DFT results

MoSiC₂ [P3m1, no. 156] / MACE-MPA-0 (machine-learned potential) / mean atomic volume: 11.7 Å³ per atom
dipotassium trisulfide (K₂S₃) [Cmc2₁, no. 36], (100) slab, 14.3 Å thin film / PBE0@PBE / ionisation energy: 5.80 eV